PtSe (space group P42/m) by PET-MAD-S 1.6 (machine-learned potential) => formation energy per atom -0.36 eV per atom
SrPbS3 (space group R3m) by PBE (remark: doubtful: it includes the strain energy of another functional's geometry) => formation energy per atom -0.71 eV per atom
GeSSe (space group Pc) by PBE+D3(BJ) (remark: doubtful: it includes the strain energy of another functional's geometry) => formation energy per atom -0.32 eV per atom
Pb7GeO8 (space group Cm) by SevenNet-l3i5 (machine-learned potential) (remark: doubtful: it includes the strain energy of another functional's geometry) => formation energy per atom -1.06 eV per atom
RuRhBr6 (space group P-31m) by SevenNet-0 (machine-learned potential) (remark: doubtful: it includes the strain energy of another functional's geometry) => formation energy per atom -0.48 eV per atom
cubic perovskite PbSnO3 by LDA => formation energy per atom -1.66 eV per atom
In2GaAl3N6 (space group P31m), P31m order with 33% unlike pairs by PET-MAD-S 1.6+D3(BJ) (machine-learned potential) => formation energy per atom -0.93 eV per atom
YAl2Si2 (space group P-3m1) by PBEsol => formation energy per atom -0.41 eV per atom
Li2BiSbO6 (space group R3) by MACE-MPA-0 (machine-learned potential) => formation energy per atom -1.59 eV per atom
Ge4SSeTe2 (space group C2/m) by rSCAN (remark: doubtful: it includes the strain energy of another functional's geometry) => formation energy per atom -0.04 eV per atom
WTiMo2S8 (space group P-6m2) by rev-vdW-DF2 => formation energy per atom -1.08 eV per atom
AlBNP (space group P3m1) by PET-OMat-S (machine-learned potential) (remark: doubtful: it includes the strain energy of another functional's geometry) => formation energy per atom -0.36 eV per atom
Hf2ZrSiO8 (space group Pmm2) by SevenNet-0 (machine-learned potential) => formation energy per atom -3.00 eV per atom
SnGe7 (space group P3m1) by PET-OMat-S (machine-learned potential) => formation energy per atom 0.03 eV per atom
Cu4PAs (space group P4mm) by PBEsol => formation energy per atom -0.02 eV per atom
Ga2AlAs3 (space group P3m1) by PBE+D3(BJ) => formation energy per atom -0.34 eV per atom
Sn3Si (space group R3m) by PBEsol => formation energy per atom 0.11 eV per atom
NiPd (space group P4/mmm), P4/mmm order with 22% unlike pairs by MACE-MPA-0 (machine-learned potential) => formation energy per atom 0.02 eV per atom
ZnTa2O6 (space group P42/mnm) by PBEsol => formation energy per atom -2.56 eV per atom
BaCaPd4Bi4 (space group I4/mmm) by PBEsol => formation energy per atom -0.43 eV per atom
InGaAsSb (space group Pmm2) by PBE => formation energy per atom -0.18 eV per atom
Zr4Al2CO (space group P312) by MACE-MPA-0 (machine-learned potential) => formation energy per atom -1.06 eV per atom
Mo4Se7Te (space group Cm) by rev-vdW-DF2 => formation energy per atom -0.62 eV per atom
CuSnAl (space group Fmmm) by PBE => formation energy per atom 0.04 eV per atom